First-principles data

formula & space group & system & method & remark & result \\
\hline
Ge & #227 & Te on Ge's site at the intrinsic stacking fault on (111), 0 charge state, referenced to the corresponding site in the bulk & r2SCAN (VASP) & not checked against measurements; the reference site may not be converged; the charge may not stay on the guest; a lower structure may be missing & segregation energy in a hexagonally stacked layer 0.4 Å from the fault centre -0.376 eV; segregation energy in a hexagonally stacked layer 2.9 Å from the fault centre -0.083 eV; E$_{seg}$ (cubic stacking, 3.7 Å from the fault midplane) -0.290 eV; E$_{seg}$ (cubic stacking, 10.3 Å from the fault midplane) -0.055 eV \\
bare Cu(111) & - & inhibitor layer of ethanethiol (bound by EtSH → C2H5S* + ½ H2), 1.48 nm² cell & optB88-vdW//r2SCAN+rVV10 & r2SCAN+rVV10 missed its lab check on layers' densities and losses & saturation coverage θ$_{sat}$ (filled until no sites remain or further molecules gain over 1.0 eV less than the first) 6.1 molecules per nm² \\
MoN & #62 & vacancy-mediated migration of Cu, Mo-site substitution plus Mo vacancy, b < c < a cell convention, element-rich limits at the elemental phases or spontaneous vacancy onset, ignoring other compounds & RPBE on r2SCAN geometries & the same calculation in r2SCAN missed its lab check; the perfect host can distort, which makes this less sure; a structure wasn't relaxed in its final electronic state; diffusion in real samples may be far faster & diffusion activation energy at the equilibrium vacancy concentration under Mo-rich conditions 2.79 eV; diffusion activation energy at the equilibrium vacancy concentration under N-rich conditions 2.35 eV \\
amorphous TiO$_2$ surface with an OH density of 4.1 nm⁻² & - & reaction HfCl4 → HfCl3* + Cl*, supercell area 1.46 nm², p$_{gas}$ = 10 Pa & transition-state theory on r2SCAN+rVV10 & this method missed its lab check on sticking probabilities; one patch of a glass that a learned potential made; other bonds change too; the product can fall back, so it assumes a further step that takes 1 s & log10 of the net rate per site in s⁻¹ at 150 °C, ignoring competing reactions -4.5; log10 of the net rate per site in s⁻¹ at 250 °C, ignoring competing reactions -3.8; log10 of the net rate per site in s⁻¹ at 350 °C, ignoring competing reactions -3.3; log10 of the net rate per site in s⁻¹ at 450 °C, ignoring competing reactions -3.1 \\
the reaction CH2NH2* → CH2NH* + H* on Sc/Si-terminated ScSi(010) (axes c < a < b) & - & - & RPBE//rev-vdW-DF2 & - & activation energy (E$_a$) relative to the adsorbed reactant state 1.16 eV \\
Sn_Al in the topmost plane of θ-CuAl$_2$(001) (Al termination) & - & - & RPBE on rescaled rev-vdW-DF2 geometries & the same calculation in rev-vdW-DF2 missed its lab check on pure metals & impurity formation energy E$_{form}$ for Sn in place of Al, relative to the elemental solids α-Sn and Al -0.19 eV; segregation energy relative to the equivalent site 4.7 Å below the surface (negative if this site is favored) -0.97 eV \\
breakup of surface-bound TiF$_3$ into surface-bound TiF$_2$ and F fragments on (021)-oriented, Si-terminated C49 TiSi$_2$ (crystal axes chosen so that a < c < b) & - & - & harmonic transition-state theory on r2SCAN+rVV10//rev-vdW-DF2 & the same calculation in rev-vdW-DF2 missed its lab check on barriers; the surface itself rearranges & log₁₀ of the forward rate constant k$_f$ (s⁻¹) at 200 °C 4.7; log₁₀ of the forward rate constant k$_f$ (s⁻¹) at 300 °C 6.2; log₁₀ of the forward rate constant k$_f$ (s⁻¹) at 400 °C 7.2; base-10 logarithm of the per-site reverse rate constant in s⁻¹ at 300 °C and unit coverages 8.1 \\
Mo (110), bare & - & tricarbonyl(cycloheptatriene)molybdenum adsorbed on a full inhibitor layer of butanal (bound by butanal → C4H7O* + ½ H2; 5.9 per nm²), less one molecule per cell,, in-plane cell area 1.54 nm² & optB88-vdW//r2SCAN+rVV10 & not checked against measurements & molecular E$_{ads}$, negative for exothermic adsorption -0.80 eV \\
iPrOH adsorbed on bare TiN(111), ending in Ti & - & molecular adsorption, coverage 1.08 nm⁻² & rev-vdW-DF2 & at best metastable, as a reacted form is lower in r2SCAN+rVV10 & shortest interfacial O-Ti bond, adsorbate O to substrate Ti 2.30 Å \\
H–Si(110) (one Si–H bond per top-layer atom) & - & C atom (in C2H5; bonded to 2 H and C, and to Si of the surface) of reacted C2H4 (turned into C2H5 (with H from the slab, on Si)), surface coverage 0.80 nm⁻² & r2SCAN on r2SCAN+rVV10 geometries & other products may be lower & ground-state partial charge on C from Bader analysis -0.66 e; atoms-in-molecules (AIM) charge on C with the core vacancy present and its charge counted -1.38 e; increase in the adsorbate's Bader electron population with the core hole (an overestimate of the charge transfer) 0.32 \\
O vacancy near the interfaces of HfO$_2$ over SiO$_2$ on Si(001) & - & lower Si(001) face, interface 4 with a-SiO$_2$, site 2.2 Å into the SiO$_2$, bonded to 2 Si & DFT (r2SCAN) & one site in one model; a nearby site is lower; a lower state of another sort isn't counted; the same calculation in HSE06 missed its lab check & effective Hubbard correlation energy U of the defect at charge +1 0.37 eV \\
gas-phase reaction WCl(NH2)5 → W(NH2)5 + Cl & - & - & a collision-limit estimate on ωB97M-V//PBE0-D3(BJ) & not checked against measurements & upper limit of log10 k∞ (k∞ in s⁻¹) at 200 °C -10.3; upper limit of log10 k∞ (k∞ in s⁻¹) at 300 °C -5.4; upper limit of log10 k∞ (k∞ in s⁻¹) at 400 °C -1.9 \\
CpH adsorbed on bare Rh(111) & - & molecular adsorption, coverage 1.01 nm⁻² & rev-vdW-DF2 & - & shortest interfacial C-Rh bond, adsorbate C to substrate Rh 2.12 Å \\
a-InGaZnO$_4$ obtained at a quenching rate of 3 K ps⁻¹ & - & O atom (bonded to 1 In, 1 Ga and 1 Zn; 3.79 Å from the defect) at an O vacancy holding two H (charge +2; as one H on metal and a hydroxyl; the missing O was bonded to 1 In, 1 Ga and 1 Zn; nearest metals In at 2.0 Å, Ga at 2.0 Å, Zn at 2.5 Å, Zn at 2.9 Å and Ga at 2.9 Å) & DFT (r2SCAN) & not checked against measurements; a learned potential made the glass; without the cell's charged background, about 0.2 eV higher per unit of positive charge; with the core hole its sign may differ & O 1s binding energy shift without final-state effects, relative to the O average in the defect-free film 0.27 eV; defect-induced initial-state shift in the O 1s binding energy of the same atom 0.23 eV \\
In-Ga-Zn oxide (amorphous, 1:2:1 metal atomic ratio) & - & O atom (bonded to 1 In and 2 Ga; 3.84 Å from the defect) at interstitial H (charge -1; as a hydroxyl; nearest metals Ga at 2.4 Å, In at 2.5 Å, Ga at 3.0 Å, In at 3.3 Å and Ga at 3.3 Å) & DFT (r2SCAN) & not checked against measurements; a learned potential made the glass; metals trap two of the electrons, and in HSE06 such forms are almost never as stable as charge +1; includes a lasting rearrangement of the glass; without the cell's charged background, about 0.2 eV higher per unit of positive charge; with the core hole its sign may differ & O 1s binding energy shift without final-state effects, relative to the O average in the defect-free film 0.33 eV; defect-induced initial-state shift in the O 1s binding energy of the same atom 0.05 eV \\
F-doped amorphous In-Ga-O (one F_O, In:Ga = 1:1) & - & O site originally coordinated by Ga (2.02 Å) and three In (2.09, 2.17, 2.33 Å), E$_F$ at the CBM, referenced to ½F$_2$ and ½O$_2$ & HSE06 (relaxed in HSE06) & a learned potential made the glass; not checked against measurements; one site in one model & formation energy in charge state +1 -0.35 eV \\
NbAs & #109 & free-standing 0.59 nm thick (001) film, asymmetric slab of 4 atomic layers, ordered N adlayer (8.3 atoms/nm²) on the Nb-terminated top surface & DFT (r2SCAN) & this method missed its lab check on elements' work functions & electron work function W, mean of the top and bottom sides 5.91 eV \\
polar o-ZrO$_2$ co-doped with cation-site Y (3.12%) and anion-site F (1.56%) & - & stress-free, one Zr$_{31}$YO$_{63}$F SQS, homogeneous ferroelectric reversal, oxygen shifting across the cation planes via the Pbcm phase & DFT (PBEsol) & not checked against measurements & ΔE$_{sw}$ (switching barrier) 133.5 meV per formula unit; ΔE between final and initial polarization states, E$_{final}$ − E$_{initial}$, with dopants kept on their original sites -0.1 meV per formula unit; P$_{sp}$ (half the switching charge along c) 65.4 μC/cm2 \\
gas-phase reaction NH3 → NH2 + H & - & - & a collision-limit estimate on ωB97M(2)//PBE0-D3(BJ) with Lindemann falloff & not checked against measurements & lg(k$_{upper}$ / s⁻¹) at 300 °C, 100 Pa of N$_2$ -29.8 \\
a-In-Zn-O (cation ratio In:Zn = 1:3) & - & O atom (bonded to 1 In and 3 Zn; 3.04 Å from the defect) at interstitial H (charge -1; as a hydroxyl; nearest metals Zn at 2.2 Å, Zn at 2.4 Å, Zn at 2.4 Å, Zn at 2.4 Å and Zn at 2.4 Å) & HSE06 on r2SCAN geometries & such values missed their lab check; a learned potential made the glass; it may ionize in a larger cell; metals trap two of the electrons, and in HSE06 such forms are almost never as stable as charge +1 & ¹⁷O C_Q 1.60 MHz \\
IrF$_3$Cl → IrF$_2$Cl + F (gas phase) & - & - & r2SCAN-D4//ωB97X-D3(BJ) & not checked against measurements & 0 K bond dissociation energy 3.95 eV \\
In-Ga-Zn oxide (amorphous, 1:3:6 metal atomic ratio) & - & Ga atom (neighbours O at 1.80, 1.84 and 1.93 Å; H at 1.60 Å; nearest metal Zn at 2.95 Å; 1.6 Å from the defect) at interstitial H (charge -1; as H on metal; nearest metals Ga at 1.6 Å, Zn at 1.9 Å, Zn at 2.6 Å, Ga at 2.7 Å and Ga at 3.1 Å) & HSE06 ΔSCF on r2SCAN geometries & not checked against measurements; a learned potential made the glass; usually not the lowest form at this charge; without the cell's charged background, about 0.2 eV higher per unit of positive charge & XPS chemical shift ΔE$_b$ of the Ga 2p level relative to its mean in the defect-free film -0.31 eV \\
gas-phase reaction ZrMe2 → ZrMe + Me & - & - & a collision-limit estimate on PBE0-D3(BJ) & not checked against measurements; a ground state's spin is unsure & upper limit of log10 k∞ (k∞ in s⁻¹) at 200 °C -15.6; upper limit of log10 k∞ (k∞ in s⁻¹) at 300 °C -9.9; upper limit of log10 k∞ (k∞ in s⁻¹) at 400 °C -5.9 \\
3C-SiC & F-43m & Zn on Si's site, charge -2, no free-carrier scattering, 1e20 defects/cm³ & HSE06 (partly with r2SCAN force constants) + T-matrix and Boltzmann transport & the same calculation in r2SCAN missed its lab check on dopants that give free carriers; the defect's scattering is probably a little low & mean defect-induced phonon scattering rate at 2 THz 0.22 ns⁻¹; mean defect-induced phonon scattering rate at 3 THz 1.9 ns⁻¹; mean defect-induced phonon scattering rate at 4 THz 17 ns⁻¹; mean defect-induced phonon scattering rate at 6 THz 250 ns⁻¹; mean defect-induced phonon scattering rate at 8 THz 74 ns⁻¹; mean defect-induced phonon scattering rate at 12 THz 88 ns⁻¹ \\
C & Fd-3m & interstitial Fe, charge -2, no free-carrier scattering, 1e20 defects/cm³ & PBEsol (partly with r2SCAN force constants) + T-matrix and Boltzmann transport & the same calculation in r2SCAN missed its lab check on dopants that give free carriers; from a small supercell, whose images affect the defect strongly & mode-averaged phonon-defect scattering rate at 4 THz with only the interatomic force constants (IFCs) perturbed 1.0 ns⁻¹; mode-averaged phonon-defect scattering rate at 6 THz with only the interatomic force constants (IFCs) perturbed 6.2 ns⁻¹; mode-averaged phonon-defect scattering rate at 8 THz with only the interatomic force constants (IFCs) perturbed 25 ns⁻¹; mode-averaged phonon-defect scattering rate at 12 THz with only the interatomic force constants (IFCs) perturbed 160 ns⁻¹; mode-averaged phonon-defect scattering rate at 16 THz with only the interatomic force constants (IFCs) perturbed 260 ns⁻¹; mode-averaged phonon-defect scattering rate at 24 THz with only the interatomic force constants (IFCs) perturbed 210 ns⁻¹ \\
the aqueous cleavage of the Si-O bond of Si(OH)3-OSiH3 (a cluster model of SiO2) by HF & - & 1 further explicit water, etchant at 1 mol/L, associative path & ωB97M-V/SMD//B3LYP-D4 & this method missed its lab check & electronic energy ΔE of the product complex referenced to the free reactants -40.8 kJ/mol \\
bare (0001)-oriented cobalt surface & - & ordered monolayer of the thiol C11H24OS (R-SH → RS* + ½ H2, R = 11-hydroxyundecyl), molecular coverage 4.76 nm⁻², 1 per periodic cell & optB88-vdW on rev-vdW-DF2 geometries & not checked against measurements & grafting energy per molecule from the vapour onto the ungrafted surface (favourable when negative) -2.97 eV \\
amorphous In-Ga-Zn oxide (In:Ga:Zn = 2:2:1) & - & O atom (of a hydroxyl; neighbours Ga at 1.86 Å (which has 4 O), In at 2.09 Å (6 O); H at 1.034 Å; 1.03 Å from the defect) at interstitial H (charge +1; as a hydroxyl; nearest metals Ga at 2.5 Å, Ga at 2.5 Å, In at 2.6 Å, Ga at 2.7 Å and In at 3.1 Å) & r2SCAN ΔSCF & a learned potential made the glass; without the cell's charged background, about 0.2 eV higher per unit of positive charge & XPS chemical shift ΔE$_b$ of the O 1s level relative to its mean in the defect-free film 1.02 eV \\
the reaction cyclo[CH(SiH)CHCHCHCH]* → (Cp)* + SiH* on Si-terminated CoSi2(111) & - & - & r2SCAN+rVV10//rev-vdW-DF2 & not checked against measurements & energy of reaction with all species adsorbed separately -0.38 eV \\
gaseous AlH(NH2) & - & name: amidohydridoaluminium & binary-encounter-Bethe (BEB) theory on Hartree-Fock orbitals with an ωB97M-V threshold & not checked against measurements & electron-impact total ionization cross section (TICS) at 8 eV 0.0892 Å²; electron-impact total ionization cross section (TICS) at 10 eV 0.538 Å²; electron-impact total ionization cross section (TICS) at 12 eV 1.03 Å²; electron-impact total ionization cross section (TICS) at 15 eV 2.01 Å²; electron-impact total ionization cross section (TICS) at 20 eV 3.50 Å²; electron-impact total ionization cross section (TICS) at 30 eV 5.31 Å² \\
the reaction SiH3OC(CH3)(CHC(CH3)(O))* → SiH2OC(CH3)(CHC(CH3)(O))* + H* on Ni/Si-terminated NiSi(111) & - & - & rev-vdW-DF2 & this method missed its lab check; the barrier may be too low, as DFT didn't follow the whole path & transition-state energy referenced to the vapor-phase reactant -1.97 eV \\
gaseous HfCpCl2 & - & name: dichloro(cyclopentadienyl)hafnium & binary-encounter-Bethe (BEB) theory on Hartree-Fock orbitals with an ωB97M-V threshold & not checked against measurements; Hartree-Fock's electronic state may differ from DFT's & electron-impact total ionization cross section (TICS) at 8 eV 0.213 Å²; electron-impact total ionization cross section (TICS) at 10 eV 0.572 Å²; electron-impact total ionization cross section (TICS) at 12 eV 1.38 Å²; electron-impact total ionization cross section (TICS) at 15 eV 3.73 Å²; electron-impact total ionization cross section (TICS) at 20 eV 8.32 Å²; electron-impact total ionization cross section (TICS) at 30 eV 14.6 Å² \\